Computed values

r²SCAN run on low-density amorphous structure of InGaZnO4 at 5.53 grams per cubic centimetre, O atom (bonded to 2 Ga and 1 Zn; 2.95 Å from the defect) at an O vacancy holding two H (charge 0; as two H on metals; the missing O was bonded to 1 Ga and 2 Zn; nearest metals Zn at 1.7 Å, Ga at 2.2 Å, Zn at 2.6 Å, Zn at 3.3 Å and Ga at 3.7 Å) (remark: such values missed their lab check; a learned potential made the glass; includes a lasting rearrangement of the glass) finished: ¹⁷O C_Q = 5.52 MHz, quadrupole asymmetry parameter η = 0.55